DFT results

We ran ωB97M-V/SMD//B3LYP-D4 with no outer waters on the aqueous species La(C2H3O2)(OH)(H2O)7⁺ (capped square antiprismatic, singlet, ligand bound by 1 carboxyl O; ligand, in any protonation state: acetate) and found that its La IAO atomic charge is 1.68 e, its net IAO charge of the acetate ligand is -0.66 e, its hydroxide ligand IAO charge is -0.58 e, its IAO charge per coordinated H2O (avg.) is 0.08 e and its intrinsic atomic orbital (IAO) charge of the most positive hydrogen is 0.425 e.